First-principles data

tetragonal Sr2HfNbO6 (I4/m) | GGA-PBE | volume 14 Å³ per atom
monoclinic InGa3Al2N6 (Cm), uniaxial [100] strain of +1% | GGA-PBEsol | volume 12 Å³ per atom